crystal  case  method  remark  quadrupole coupling C_Q of ⁶⁷Zn [MHz]
amorphous Ga-Zn oxide (Ga:Zn = 1:5)  Zn atom (bonded to 4 O; 3.92 Å from the defect) at an O vacancy holding two H (charge 0; as two H on metals; the missing O was bonded to 1 Ga and 3 Zn; nearest metals Zn at 1.6 Å, Ga at 2.0 Å, Zn at 2.2 Å, Zn at 2.3 Å and Ga at 3.3 Å)  LAK on r2SCAN geometries  such values missed their lab check; a learned potential made the glass; the sign means little, as η is near 1  -12.7
amorphous ternary oxide containing indium and zinc in a mole ratio of 1 to 5  Zn atom (bonded to 4 O at 1.93 to 1.99 Å) (the lower in coupling of 2 such), quenched, defect-free, sample ID 4  r2SCAN with semicore states  such values missed their lab check; a learned potential made the glass  -17.7